DFT results

We ran GGA-PBEsol on the ReFe3(0001) surface [P63/mmc, No. 194] (4.0 Å thick) (remark: doubtful) and found that its electronic DOS in a window of about ±0.2 eV centered on the Fermi energy is 1.702 states/eV per atom.